the Ti-Cu-In compound TiCu9In2 [R-3m] was studied in HSE06 hybrid DFT, where its density of states N(E) averaged over approximately EF ± 0.4 eV equals 0.374 states/eV per atom.